Computed values

Q: What does Quantum ESPRESSO (PBE) give for a 2H-BN drift region with a thickness of 9 µm and a doping level of 2 × 10¹⁵ cm⁻³ (remark: an upper limit)?
A: The tunneling current density at breakdown (log10) is -20 A/cm².